Relaxed structures from a DFT study of interstitial Ar in YAl3N4 (Cm)

They can include metastable forms and reference structures, such as a clean host or a free molecule. Learned potentials proposed many of the starting structures, and made any amorphous part.

A periodic cell (Al27ArN36Y9, charge -2), relaxed in HSE06:
73
Lattice="0 -9.8123 0 9.1326 0 5.0285 -8.6343 -4.9061 5.0669" pbc="T T T"
N 0.276 -8.152 1.4
N 0.264 -4.837 1.391
N 0.217 -1.576 1.47
Al -1.23 -8.162 2.519
Al 1.772 -8.113 2.498
Al 1.758 -4.856 2.489
Al -1.245 -4.823 2.512
Al -1.306 -11.401 2.553
N 2.781 -3.227 2.641
Al 1.701 -1.581 2.631
N 2.791 -9.732 2.73
N 2.807 -6.475 2.741
Al 4.722 -6.48 2.689
Al 4.687 -3.193 2.731
Al 4.695 -9.752 2.754
N -4.401 -6.577 3.382
N -1.306 -6.49 3.426
N -1.369 -9.766 3.537
N -4.572 -3.402 3.511
N -1.375 -3.217 3.536
N -4.558 -9.726 3.552
N 5.051 -8.106 3.613
N 5.055 -4.842 3.586
N 4.997 -1.575 3.658
Al -5.444 -11.455 3.943
N 0.973 -4.835 4.237
N 0.977 -8.122 4.25
N 1.003 -11.391 4.356
Al 6.643 -8.131 4.489
Al 6.637 -4.849 4.484
Al 6.598 -1.584 4.516
Al 0.199 -6.479 4.594
Al 0.171 -9.747 4.673
Y 3.188 -4.844 4.748
Al 0.164 -3.22 4.676
Y 3.187 -8.027 4.773
Y 3.209 -11.322 4.948
Y -2.856 -6.482 4.994
Y -3.029 -13.018 5.083
Y -8.222 -11.403 5.092
Y -3.001 -9.778 5.101
Y -8.32 -8.105 5.085
Y -8.322 -4.868 5.071
Ar -5.748 -6.355 5.494
N 3.42 -3.287 6.217
N 3.437 -9.565 6.289
N 3.394 -6.419 6.309
N -2.597 -11.401 6.447
N 6.298 -8.189 6.38
N -2.704 -8.089 6.408
N -2.712 -4.864 6.415
N 6.274 -4.829 6.375
N 6.216 -1.6 6.417
N -0.138 -6.485 6.509
N -0.062 -13.047 6.583
N -0.07 -9.737 6.583
Al 5.504 -6.52 6.757
Al 5.266 -3.2 6.835
Al 5.306 -9.813 6.865
Al -0.898 -11.398 7.19
Al 1.732 -9.762 7.246
Al -0.969 -8.121 7.16
Al 1.625 -6.488 7.205
Al -0.968 -4.844 7.157
Al 1.758 -3.212 7.228
Al 3.733 -4.987 7.927
Al 3.736 -8.145 7.969
N 1.98 -11.395 8.11
N 1.91 -4.883 8.148
N 1.911 -8.095 8.166
N -1.099 -11.395 9.091
N -1.138 -8.101 9.067
N -1.143 -4.874 9.062

A periodic cell (Al27ArN36Y9, charge +4), relaxed in DD-RSH-CAM:
73
Lattice="0 -9.8123 0 9.1326 0 5.0285 -8.6343 -4.9061 5.0669" pbc="T T T"
Y -0.017 -9.834 0.081
Y -0.113 -6.561 0.086
Y -0.116 -3.201 0.084
N 0.107 -4.901 1.383
N 0.131 -8.192 1.459
N 0.208 -1.612 1.476
N 2.787 -0.045 1.606
Al -3.494 -9.765 2.05
Al 1.892 -1.652 2.205
Al 1.558 -4.459 2.333
Al 1.566 -8.684 2.404
Al -1.36 -4.897 2.549
Al 4.566 -9.825 2.56
Al -1.333 -8.099 2.589
Al -1.285 -1.653 2.561
Al 5.336 -6.534 2.986
N -4.906 -9.545 3.324
N -1.488 -9.799 3.527
N -1.214 -6.496 3.539
N -1.171 -3.274 3.498
N 4.715 -8.211 3.633
N 4.717 -4.89 3.601
N 4.608 -1.682 3.569
N -4.245 -12.112 3.996
N -4.696 -6.57 3.975
N 7.066 -6.532 3.958
N -4.317 -3.814 3.958
N 7.223 -0.021 4.019
N 1.273 -11.399 4.114
N 1.31 -4.837 4.115
N 1.232 -8.256 4.162
Al -5.689 -8.041 4.376
Al -5.572 -4.992 4.513
Al 6.304 -1.647 4.458
Al 0.202 -9.824 4.64
Al 6.353 -8.264 4.586
Al 0.363 -6.501 4.589
Al 6.322 -4.787 4.596
Al 0.368 -3.226 4.606
Y -3.216 -10.006 5.039
Y -2.785 -6.546 5.107
Y -2.595 -13.099 5.202
Y 3.209 -11.208 5.204
Y 3.219 -8.129 5.24
Y 3.263 -4.683 5.207
N -2.707 -8.3 6.331
N 3.313 -6.432 6.413
N 6.186 -1.632 6.419
Ar -5.745 -11.493 6.468
N -2.481 -11.366 6.465
N 6.123 -8.069 6.503
N 0.027 -6.532 6.543
N -2.626 -4.978 6.537
N 6.062 -4.87 6.511
N 0.017 -3.288 6.546
N 0.049 -9.756 6.556
N -5.849 -8.196 6.578
N 3.383 -2.95 6.686
N 3.506 -9.767 6.978
Al -1.013 -8.183 7.117
Al -0.79 -11.405 7.16
Al 5.051 -6.454 7.173
Al -0.931 -4.95 7.218
Al 5.274 -3.249 7.255
Al 1.673 -13.093 7.527
Al 1.751 -6.458 7.501
Al 1.578 -9.667 7.615
Al -4.042 -8.21 7.593
Al 3.511 -11.365 8.166
N 1.691 -11.378 8.413
N 1.815 -8.062 8.521
N 1.93 -4.857 8.525
N -1.46 -8.155 8.987

A periodic cell (Al27ArN36Y9, charge +2), relaxed in DD-RSH-CAM with forces of up to 0.22 eV/Å left:
73
Lattice="0 -9.8123 0 9.1326 0 5.0285 -8.6343 -4.9061 5.0669" pbc="T T T"
N -0.448 -8.057 1.086
N 0.043 -4.679 1.321
N 0.202 -1.333 1.433
N 1.398 -10.116 1.538
Al 1.224 -8.135 2.009
Al 1.745 -4.974 2.031
Al 1.807 -1.905 2.289
Al -1.361 -11.315 2.545
Al -1.36 -4.829 2.486
Al -1.511 -8.118 2.562
N -1.264 -9.739 3.542
N -1.269 -6.463 3.495
N 4.907 -4.87 3.515
N -1.234 -3.172 3.465
N 4.894 -1.622 3.485
N 5.127 -8.166 3.727
Al -5.475 -4.888 3.784
N 1.185 -8.145 3.869
N -4.654 -6.521 3.9
N 1.27 -4.925 3.909
N -4.638 -3.245 3.861
N -4.697 -9.844 3.976
N 1.3 -1.69 4.059
Al -5.665 -11.476 4.401
Al -5.526 -8.186 4.432
Al 0.384 -9.792 4.473
Al 0.364 -6.53 4.452
Al 0.389 -3.293 4.47
Al 6.458 -4.762 4.617
Al 6.438 -1.72 4.602
Y 3.249 -8.153 4.819
Al 6.659 -8.123 4.874
Y 3.244 -4.893 4.936
Y -8.545 -11.232 5.018
Y 3.3 -1.594 5.004
Y -2.724 -13.076 5.082
Y -2.784 -9.85 5.13
Y -8.518 -7.952 5.099
Y -2.755 -6.509 5.105
N -6.453 -11.549 6.207
N 3.397 -6.571 6.245
N 3.372 -9.718 6.278
N 3.46 -3.261 6.28
N -2.342 -11.484 6.402
N -2.51 -8.171 6.396
N 0.191 -6.601 6.45
N -2.278 -4.887 6.384
N 0.222 -3.276 6.433
N 6.08 -11.399 6.527
N 0.179 -9.762 6.47
N 6.044 -4.874 6.544
Ar -4.982 -14.026 6.579
N -5.8 -8.219 6.572
N 5.96 -8.172 6.678
Al -0.572 -4.932 6.997
Al -0.608 -11.428 7.058
Al -0.8 -8.18 7.125
Al 5.059 -6.565 7.068
Al 5.129 -3.201 7.069
Al 5 -9.773 7.152
Al 1.911 -6.626 7.332
Al 1.924 -3.209 7.298
Al 1.911 -9.764 7.397
Al -3.908 -8.174 7.578
Al -3.064 -11.445 8.044
Al -2.998 -4.869 8.039
N 1.966 -4.903 8.178
N 1.932 -11.442 8.285
N 2.005 -8.172 8.457
N -1.398 -11.34 9.005
N -1.38 -4.98 9.013
N -1.272 -8.141 9.056
Y 0.605 -14.583 9.887

A periodic cell (Al27ArN36Y9, charge +1, net moment 1 μB), relaxed in DD-RSH-CAM with forces of up to 0.16 eV/Å left:
73
Lattice="0 -9.8123 0 9.1326 0 5.0285 -8.6343 -4.9061 5.0669" pbc="T T T"
Y -0.008 -6.547 0.011
N -0.118 -8.271 1.279
N -0.118 -4.822 1.277
N 0.139 -1.64 1.416
Al 1.555 -8.314 2.012
Al 1.556 -4.773 2.01
Al 1.841 -1.638 2.139
Al -1.432 -8.207 2.532
Al -1.431 -4.888 2.531
Al -1.357 -1.641 2.501
Ar 3.349 -6.549 2.666
N -1.276 -9.832 3.525
N -1.251 -6.547 3.472
N -1.275 -3.263 3.523
N 4.729 -1.641 3.462
N 4.981 -8.267 3.624
N 4.98 -4.829 3.623
N 1.239 -8.183 3.887
N 1.241 -4.902 3.886
N -4.684 -13.046 3.972
N 1.279 -11.448 3.996
N -4.684 -9.848 3.97
N -4.656 -6.541 3.98
N 7.189 -6.543 4.034
Al -5.673 -11.447 4.236
Al 0.366 -9.807 4.473
Al -5.535 -8.189 4.464
Al 0.362 -6.543 4.454
Al -5.535 -4.894 4.464
Al 0.367 -3.279 4.472
Al 6.343 -1.637 4.494
Al 6.459 -8.349 4.722
Al 6.458 -4.739 4.722
Y 3.235 -8.199 4.971
Y -8.583 -4.997 5.036
Y 3.235 -4.889 4.972
Y -2.766 -13.046 5.124
Y 3.218 -11.451 5.064
Y -2.769 -9.86 5.125
Y -2.732 -6.547 5.08
N -6.559 -11.445 5.969
N 3.352 -6.545 6.3
N 3.368 -9.786 6.359
N -2.556 -8.192 6.408
N -2.556 -4.901 6.409
N 3.369 -3.303 6.36
N -2.332 -11.453 6.466
N 0.157 -9.752 6.478
N 0.111 -6.543 6.49
N 0.158 -3.335 6.477
N 6.01 -1.638 6.521
N -5.864 -14.678 6.556
N -5.862 -8.221 6.555
N 5.992 -8.199 6.617
N 5.993 -4.888 6.618
Al -0.573 -11.45 7.059
Al -0.843 -8.163 7.135
Al 5.016 -6.543 7.144
Al -0.844 -4.925 7.135
Al 5.039 -9.82 7.153
Al 5.039 -3.266 7.153
Al 1.87 -9.758 7.425
Al 1.897 -6.546 7.445
Al 1.87 -3.334 7.426
Al -3.951 -8.194 7.597
Al -3.952 -4.901 7.597
Al -3.001 -11.453 8.117
N 1.826 -11.452 8.287
N 2.021 -8.168 8.444
N 2.021 -4.924 8.445
N -1.348 -8.106 9.034
N -1.347 -4.98 9.035
Y 0.55 -8.096 10.063

A periodic cell (Al27ArN36Y9), relaxed in DD-RSH-CAM with forces of up to 0.29 eV/Å left:
73
Lattice="0 -9.8123 0 9.1326 0 5.0285 -8.6343 -4.9061 5.0669" pbc="T T T"
N -0.444 -8.176 1.14
N -0.084 -4.828 1.347
N -0.083 -1.705 1.351
Al 1.38 -8.17 1.871
Al 1.666 -4.92 2.008
Al 1.667 -1.611 2.008
Al -1.443 -11.457 2.527
Al -1.442 -4.888 2.524
Al -1.5 -8.173 2.631
N 4.885 -4.901 3.527
N -1.287 -3.267 3.525
N 4.886 -1.638 3.526
N -1.307 -9.83 3.553
N -1.309 -6.514 3.551
N 1.191 -8.171 3.768
N 5.224 -8.176 3.921
N 1.26 -4.924 3.895
N 1.26 -1.606 3.894
N -4.726 -13.079 3.96
N -4.721 -9.844 3.984
N -4.721 -6.498 3.984
N 7.249 -6.419 3.991
Al -5.707 -11.446 4.379
Al 0.356 -9.797 4.428
Al 0.354 -6.545 4.426
Al -5.709 -4.898 4.38
Al 0.386 -3.266 4.403
Al -5.554 -8.171 4.475
Al 6.426 -4.778 4.672
Al 6.426 -1.757 4.671
Y 3.25 -8.179 4.836
Y -8.556 -11.359 5.041
Y -8.573 -8.172 5.049
Al 6.722 -8.175 5.009
Y -8.557 -4.991 5.038
Y 3.22 -4.918 4.954
Y 3.222 -1.609 4.951
Y -2.737 -13.078 5.117
Y -2.812 -9.866 5.149
Y -2.811 -6.488 5.149
N -6.525 -11.418 6.128
N -6.526 -4.921 6.129
N 3.361 -9.749 6.257
N 3.361 -6.599 6.254
N 3.387 -3.265 6.264
N 0.173 -9.743 6.44
N -2.553 -8.176 6.401
N 0.175 -6.603 6.437
N 0.23 -3.267 6.399
N -2.313 -11.479 6.456
N -5.889 -8.172 6.532
N -2.315 -4.871 6.455
N 5.967 -11.452 6.588
N 5.967 -4.892 6.59
N 5.952 -8.17 6.787
Ar -4.744 -13.072 6.875
Al -0.563 -11.422 7.052
Al -0.831 -8.173 7.115
Al -0.564 -4.925 7.05
Al 4.979 -9.796 7.172
Al 4.977 -6.547 7.171
Al 4.995 -3.265 7.156
Al 1.905 -3.266 7.349
Al 1.904 -9.752 7.379
Al 1.904 -6.595 7.378
Al -3.957 -8.175 7.589
Al -3.001 -14.686 8.122
Al -3 -11.476 8.123
N 1.886 -4.918 8.248
N 1.887 -11.428 8.251
N 2.02 -8.172 8.426
N -1.342 -8.173 9.041
N -1.384 -5.024 9.055

A periodic cell (Al27ArN36Y9, charge -1, net moment 1 μB), relaxed in DD-RSH-CAM with forces of up to 0.27 eV/Å left:
73
Lattice="0 -9.8123 0 9.1326 0 5.0285 -8.6343 -4.9061 5.0669" pbc="T T T"
N 0.179 -8.159 1.357
N 0.28 -4.888 1.396
N -0.145 -1.74 1.385
Ar 3.142 -9.364 1.893
Al 1.611 -1.977 2.08
Al -1.369 -8.166 2.489
Al 1.424 -7.56 2.515
Al -1.273 -4.851 2.506
Al 1.798 -4.834 2.462
N 2.87 -3.312 2.538
Al -1.483 -11.435 2.567
N 2.845 -6.429 2.62
Al 4.775 -6.475 2.704
Al 4.763 -3.243 2.684
N -1.382 -9.761 3.509
N -1.247 -6.524 3.464
N 5.087 -8.132 3.589
N -4.413 -6.497 3.584
N 5.043 -4.861 3.594
N -1.379 -3.248 3.565
N 5.059 -1.598 3.605
N -4.711 -9.67 3.764
N -4.739 -3.384 3.802
N 1.1 -11.352 3.942
Al -5.53 -11.415 3.977
Al -5.577 -7.878 4.009
Al -5.636 -5.158 3.955
N 1.067 -8.132 4.184
N 1.017 -4.843 4.207
Al 0.227 -9.783 4.522
Al 6.606 -8.041 4.617
Al 0.234 -6.473 4.649
Al 6.574 -4.856 4.552
Al 0.24 -3.18 4.559
Al 6.562 -1.724 4.701
Y 3.246 -8.104 4.79
Y 3.203 -4.865 4.795
Y 3.191 -1.655 4.751
Y -8.351 -11.407 5.013
Y -8.357 -8.164 4.987
Y -2.912 -13.074 5.129
Y -2.914 -9.76 5.093
Y -2.771 -6.484 5.064
Y -8.382 -5.009 5.106
N -6.412 -6.493 5.303
N 3.374 -9.792 6.103
N 3.42 -6.508 6.175
N 3.397 -3.231 6.179
N -2.596 -11.41 6.42
N -2.597 -8.121 6.409
N -2.354 -4.867 6.404
N 0.086 -12.963 6.495
N 0.016 -9.784 6.476
N 6.139 -8.149 6.455
N 0.035 -6.544 6.522
N 6.181 -4.851 6.453
N 5.997 -11.432 6.572
Al 5.193 -6.486 6.86
Al 5.034 -9.746 6.962
Al 5.064 -3.301 7.004
Al -0.854 -11.388 7.142
Al -0.605 -4.838 7.108
Al 1.857 -9.772 7.2
Al -0.867 -8.161 7.154
Al 1.828 -6.541 7.198
Al 1.875 -3.21 7.243
N 1.96 -8.158 8.124
Al -2.975 -4.884 8.085
N 1.843 -4.872 8.127
N 1.966 -11.388 8.168
N -1.278 -4.876 9.046
N -1.166 -11.379 9.062
N -1.189 -8.155 9.059

A periodic cell (Al27ArN36Y9, charge -2), relaxed in DD-RSH-CAM:
73
Lattice="0 -9.8123 0 9.1326 0 5.0285 -8.6343 -4.9061 5.0669" pbc="T T T"
N 0.172 -8.165 1.369
N 0.275 -4.887 1.41
N -0.161 -1.742 1.384
Ar 3.144 -9.386 1.917
Al 1.599 -1.991 2.074
Al -1.375 -8.172 2.499
Al 1.454 -7.561 2.495
Al -1.284 -4.849 2.514
Al 1.807 -4.845 2.461
Al -1.5 -11.437 2.571
N 2.87 -3.313 2.552
Al 4.785 -6.474 2.711
Al 4.768 -3.246 2.683
N 2.854 -6.43 2.781
N -1.399 -9.768 3.524
N -1.256 -6.525 3.466
N 5.099 -8.138 3.59
N -4.415 -6.501 3.585
N 5.049 -4.855 3.596
N -1.401 -3.246 3.578
N 5.069 -1.599 3.593
N -4.713 -9.615 3.703
N -4.739 -3.446 3.747
N 1.085 -11.354 3.926
Al -5.632 -5.154 3.928
Al -5.572 -7.887 3.977
Al -5.533 -11.412 4.135
N 1.05 -8.14 4.161
N 1.001 -4.83 4.203
Al 0.218 -9.785 4.528
Al 6.617 -8.033 4.616
Al 0.236 -6.472 4.633
Al 6.58 -4.859 4.551
Al 0.225 -3.176 4.567
Al 6.569 -1.727 4.699
Y 3.188 -1.649 4.732
Y 3.24 -8.081 4.776
Y 3.198 -4.871 4.793
Y -8.326 -11.413 5.028
Y -8.346 -8.16 4.986
Y -2.967 -13.044 5.131
Y -2.977 -9.788 5.089
Y -2.775 -6.477 5.067
Y -8.371 -5.01 5.102
N -6.428 -6.488 5.295
N 3.367 -9.789 6.073
N 3.421 -6.505 6.191
N 3.393 -3.217 6.159
N -2.561 -11.404 6.446
N -2.6 -8.133 6.4
N 6.15 -8.14 6.445
N 6.192 -4.857 6.442
N -2.353 -4.848 6.397
N 0.106 -12.955 6.499
N 0.034 -9.782 6.478
N 0.03 -6.545 6.505
N 5.996 -11.434 6.558
Al 5.024 -9.744 6.943
Al 5.2 -6.486 6.866
Al 5.053 -3.306 6.994
Al -0.83 -11.384 7.147
Al -0.861 -8.169 7.14
Al -0.59 -4.828 7.092
Al 1.882 -9.786 7.205
Al 1.817 -6.544 7.194
Al 1.898 -3.194 7.255
N 1.95 -8.157 8.113
Al -2.967 -4.883 8.078
N 1.831 -4.878 8.114
N 1.992 -11.385 8.179
N -1.183 -8.157 9.05
N -1.273 -4.876 9.034
N -1.154 -11.374 9.062

A periodic cell (Al27ArN36Y9, charge +2), relaxed in DD-RSH-CAM:
73
Lattice="0 -9.8123 0 9.1326 0 5.0285 -8.6343 -4.9061 5.0669" pbc="T T T"
N 0.315 -4.899 1.372
N 0.332 -1.631 1.383
N 0.281 -8.171 1.47
Al -3.083 -3.233 1.985
Al -1.226 -8.175 2.54
Al -1.108 -4.979 2.549
Al 1.764 -4.885 2.488
Al 1.773 -1.627 2.508
Al -1.098 -11.34 2.552
N 2.791 -3.268 2.624
Al 1.724 -8.164 2.65
N 2.768 -6.514 2.699
Al 4.675 -3.29 2.748
N 2.771 -9.826 2.751
Al 4.656 -9.823 2.797
Al 4.655 -6.562 2.77
Al -5.422 -8.05 3.193
N -1.575 -3.256 3.365
N -1.341 -9.768 3.52
N -1.367 -6.565 3.501
N -4.532 -9.696 3.575
N -4.514 -6.421 3.578
N 4.96 -8.181 3.676
N 4.982 -4.921 3.661
N 4.982 -1.655 3.669
N 0.897 -11.478 4.217
N 0.886 -4.877 4.203
N 1.024 -8.168 4.391
Al 6.566 -8.167 4.495
Al 6.59 -4.917 4.496
Al 6.592 -1.614 4.497
Al 0.098 -3.268 4.632
Al 0.171 -9.803 4.659
Al 0.151 -6.549 4.654
Y 3.136 -4.992 4.793
Y 3.147 -1.762 4.818
Y 3.22 -8.266 4.968
Y -3.061 -13.111 5.088
Y -8.392 -11.462 5.094
Y -2.913 -9.821 5.1
Y -8.338 -8.17 5.061
Y -2.916 -6.55 5.117
Y -8.414 -4.89 5.097
Ar -5.711 -13.195 5.322
N -2.767 -11.526 6.406
N 3.427 -10.018 6.356
N -2.735 -8.197 6.448
N 6.276 -8.159 6.422
N 3.39 -6.52 6.394
N -2.765 -4.86 6.427
N 6.397 -4.949 6.408
N 6.426 -1.526 6.409
N -0.182 -13.087 6.521
N -0.197 -9.828 6.546
N -0.213 -6.537 6.539
N 3.357 -3.451 6.477
Al 5.492 -9.779 6.899
Al 5.562 -6.524 6.948
Al -1.035 -11.468 7.17
Al 1.539 -9.816 7.242
Al -1.031 -8.183 7.189
Al 1.524 -6.57 7.243
Al -1.032 -4.893 7.175
Al 1.533 -3.294 7.313
N 4.298 -3.164 7.715
Al 3.587 -5.052 7.764
Al 3.614 -11.165 7.92
N 1.889 -8.191 8.123
N 1.831 -11.439 8.165
N 1.804 -4.952 8.177
N -1.209 -4.881 9.048
N -1.195 -11.46 9.051
N -1.177 -8.172 9.085

A periodic cell (Al27ArN36Y9), relaxed in DD-RSH-CAM with forces of up to 0.13 eV/Å left:
73
Lattice="0 -9.8123 0 9.1326 0 5.0285 -8.6343 -4.9061 5.0669" pbc="T T T"
N 0.176 -8.423 1.246
N 0.212 -5.18 1.31
N 0.205 -1.86 1.322
Al 2.199 -8.089 1.714
Al 2.16 -4.837 1.818
Al 2.153 -1.572 1.82
Al -1.611 -8.184 2.171
Al -1.604 -4.928 2.219
Al -1.61 -1.632 2.203
Al 0.478 -9.574 2.947
Al 0.475 -6.317 3.015
N -1.345 -9.798 3.107
N -1.339 -6.559 3.139
N -1.355 -3.268 3.118
Al 0.457 -3.024 3.107
N 4.598 -8.163 3.424
N 1.456 -7.899 3.376
N 1.347 -11.178 3.545
N 4.545 -4.897 3.489
N 1.339 -4.65 3.539
N 4.54 -1.608 3.484
N -4.424 -9.784 4.007
N -4.41 -6.539 4.017
N -4.387 -3.263 4.03
N 6.918 -9.813 4.253
N 6.896 -6.556 4.262
N 6.89 -3.263 4.339
Al -5.269 -11.43 4.495
Al -5.298 -8.154 4.522
Al -5.282 -4.896 4.495
Al 6.089 -8.188 4.599
Al 6.071 -4.922 4.635
Al 6.063 -1.62 4.633
Y 3.015 -8.197 4.969
Y 2.941 -4.927 5.046
Y 2.947 -11.463 5.057
Y -2.482 -9.782 5.051
Y -2.463 -6.55 5.08
Y -2.421 -3.257 5.078
Ar 0.153 -8.443 5.492
N -5.568 -11.364 6.396
N -2.443 -11.403 6.44
N 3.159 -9.814 6.393
N -5.622 -8.12 6.443
N 3.173 -6.598 6.378
N -5.607 -4.866 6.408
N -2.46 -4.909 6.443
N 3.211 -3.306 6.394
N 5.761 -11.431 6.539
N -2.504 -8.174 6.51
N 5.759 -8.177 6.51
N 5.775 -4.923 6.545
Al 4.888 -9.799 7.141
Al 4.894 -6.553 7.143
Al 4.92 -3.274 7.155
N 0.047 -13.065 7.544
Al -3.951 -11.415 7.557
Al -0.98 -11.422 7.577
Al -4.004 -8.159 7.594
Al -3.966 -4.896 7.553
Al -0.973 -4.885 7.557
Al 1.938 -13.122 7.739
Al -1.045 -8.151 7.675
N 0.034 -6.529 7.669
Al 1.945 -9.85 7.804
N 0.045 -9.829 7.829
Al 1.932 -6.583 7.759
N 2.267 -11.497 8.673
N 2.24 -8.193 8.701
N 2.252 -4.931 8.661
Y 0.444 -11.678 9.866
Y 0.455 -8.431 9.936
Y 0.454 -5.176 9.882

A periodic cell (Al27ArN36Y9, charge -1, net moment 1 μB), relaxed in DD-RSH-CAM:
73
Lattice="0 -9.8123 0 9.1326 0 5.0285 -8.6343 -4.9061 5.0669" pbc="T T T"
N -0.454 -8.175 1.208
N -0.308 -4.896 1.244
N -0.305 -1.64 1.246
Al 1.368 -8.173 1.915
Al 1.518 -4.877 1.91
Al 1.521 -1.655 1.911
Al -1.496 -11.429 2.591
Al -1.496 -4.915 2.591
Al -1.549 -8.172 2.68
Al 5.454 -3.269 3.052
N -1.293 -3.266 3.531
N -1.382 -9.816 3.634
N -1.381 -6.528 3.634
N 5.094 -4.999 3.68
N 5.096 -1.541 3.682
N 1.177 -8.171 3.791
N 1.185 -4.929 3.797
N 1.186 -1.6 3.798
N 5.252 -8.176 3.945
N -4.743 -13.077 3.978
N -4.781 -9.816 3.98
N -4.781 -6.528 3.982
N 7.195 -3.268 3.997
Al -5.716 -11.437 4.374
Al 0.328 -9.807 4.414
Al -5.717 -8.172 4.4
Al 0.328 -6.536 4.414
Al -5.716 -4.906 4.375
Al 0.384 -3.265 4.366
Y 3.271 -8.171 4.848
Y 3.237 -4.865 4.762
Y 3.239 -1.665 4.764
Al 6.587 -4.903 4.863
Al 6.587 -1.632 4.863
Y -8.514 -11.42 5.018
Al 6.754 -8.174 5.04
Y -8.514 -4.929 5.018
Y -2.739 -13.082 5.12
Y -2.902 -9.832 5.25
Y -2.902 -6.519 5.251
N -6.545 -11.407 6.142
N -6.472 -8.173 6.146
N -6.544 -4.934 6.144
N 3.372 -9.809 6.192
N 3.372 -6.532 6.192
N 3.4 -3.267 6.201
N 0.216 -9.789 6.391
N 0.216 -6.557 6.391
N 0.256 -3.268 6.354
N -2.295 -11.487 6.465
N -2.392 -8.176 6.471
N -2.297 -4.864 6.466
N 5.947 -11.433 6.695
N 5.946 -4.907 6.695
N 5.928 -8.17 6.796
Ar -4.752 -13.073 6.904
Al -0.527 -11.444 7.027
Al -0.634 -8.174 7.046
Al -0.528 -4.903 7.028
Al 4.944 -9.808 7.175
Al 4.943 -6.534 7.175
Al 4.963 -3.265 7.158
Al 1.925 -9.797 7.304
Al 1.925 -6.549 7.303
Al 1.944 -3.267 7.29
Al -2.914 -14.653 8.169
Al -2.913 -11.511 8.168
N 1.903 -11.446 8.222
N 1.904 -4.901 8.223
N 1.897 -8.173 8.254
N -1.292 -11.415 9.049
N -1.292 -4.933 9.049
Y 0.563 -8.174 10.049

A periodic cell (Al27ArN36Y9, charge -2), relaxed in DD-RSH-CAM with forces of up to 0.13 eV/Å left:
73
Lattice="0 -9.8123 0 9.1326 0 5.0285 -8.6343 -4.9061 5.0669" pbc="T T T"
N 0.282 -8.15 1.404
N 0.27 -4.839 1.394
N 0.22 -1.577 1.465
Al -1.302 -11.398 2.549
Al -1.226 -8.158 2.518
Al 1.769 -8.117 2.513
Al 1.755 -4.855 2.503
Al -1.24 -4.82 2.512
N 2.784 -3.226 2.646
Al 1.698 -1.584 2.635
N 2.794 -9.735 2.733
N 2.808 -6.476 2.737
Al 4.723 -6.478 2.692
Al 4.689 -3.195 2.737
Al 4.698 -9.747 2.757
N -4.402 -6.578 3.382
N -1.31 -6.486 3.428
N -1.369 -9.763 3.533
N -4.55 -9.726 3.549
N -4.565 -3.405 3.51
N -1.375 -3.213 3.534
N 5.05 -8.103 3.616
N 5.054 -4.842 3.591
N 4.995 -1.573 3.656
Al -5.441 -11.454 3.931
N 0.967 -4.838 4.243
N 0.972 -8.122 4.256
N 0.999 -11.393 4.354
Al 6.641 -8.13 4.485
Al 6.635 -4.852 4.48
Al 6.593 -1.585 4.511
Al 0.193 -6.48 4.596
Al 0.169 -9.749 4.669
Y 3.183 -4.847 4.744
Al 0.162 -3.22 4.672
Y 3.184 -8.025 4.771
Y 3.205 -11.326 4.942
Y -2.861 -6.487 4.995
Y -3.028 -13.015 5.085
Y -8.22 -11.404 5.095
Y -2.999 -9.777 5.102
Y -8.325 -8.114 5.088
Y -8.324 -4.86 5.075
Ar -5.746 -6.358 5.502
N 3.417 -3.29 6.209
N 3.433 -9.565 6.28
N 3.39 -6.418 6.303
N -2.597 -11.4 6.447
N 6.298 -8.185 6.376
N -2.705 -8.09 6.41
N -2.713 -4.867 6.414
N 6.275 -4.831 6.371
N 6.211 -1.599 6.413
N -0.132 -6.486 6.515
N -0.057 -13.049 6.582
N -0.066 -9.738 6.581
Al 5.504 -6.518 6.764
Al 5.262 -3.203 6.835
Al 5.302 -9.809 6.863
Al -0.899 -11.399 7.188
Al 1.736 -9.758 7.247
Al -0.972 -8.122 7.16
Al 1.633 -6.485 7.208
Al -0.971 -4.844 7.158
Al 1.763 -3.21 7.228
Al 3.731 -4.989 7.923
Al 3.734 -8.148 7.965
N 1.986 -11.392 8.11
N 1.911 -8.093 8.169
N 1.911 -4.879 8.151
N -1.096 -11.395 9.088
N -1.14 -8.101 9.066
N -1.143 -4.874 9.062
